DFT results

[rVV10] tetragonal TaVWRu [P4mm], -1.5% uniaxial deformation along [110]: V/N = 15.6 Å³ per atom